DFT results

## Y4P2S (R-3m)
DFT (r2SCAN) results
maximum on-site magnetic moment: 0.08 μB
saturation magnetization: 0.00 T
magnitude of the spin polarisation of the Fermi-level density of states: 0.00 %

## HfGeAs (P4/nmm)
DFT (r2SCAN) results
theoretical density: 9.78 g cm⁻³
formation energy with respect to competing phases: 54 meV/atom
atomization energy per atom: 5.08 eV per atom
density of states at the Fermi level: 0.31 per eV per atom

## Tm19S24 (C2/m)
DFT (r2SCAN) results
spin polarization P of the electric current (P < 0 for minority spin): 0.00 %
minimum plasma frequency over all directions: 0.71 eV
maximum plasma frequency over all directions: 3.13 eV
bulk resistivity times mean free path, ρ_0λ: 43.3 10⁻¹⁶ Ω m²
(ρλ)_min (best transport axis): 30.1 10⁻¹⁶ Ω m²
ρλ along the worst axis: 335.2 10⁻¹⁶ Ω m²

## zinc sulfide (ZnS) (P42/mnm)
DFT (r2SCAN) results
calculated minimum direct band gap: 2.85 eV
experiment: ZnS (sphalerite, F-43m): band gap = 3.7 eV (0 K)

## Pd2Mn (Immm), compare: structure
DFT-PBEsol results
PBEsol equilibrium volume: 14.15 A^3/atom
PBEsol formation energy: -0.163 eV per atom
largest atomic magnetic moment calculated with the PBEsol functional: 3.64 μB

## GaFe(100) slab (P4/mmm)
DFT (r2SCAN) results
vacuum work function: 4.05 eV

## HfMg2B6 (P6/mmm)
r2SCAN+rVV10 results
cell volume per atom: 9.7 A^3/atom

## ScHf4MoTc2O (P4/mmm), (310) surface
DFT (r2SCAN) results
vacuum work function: 3.42 eV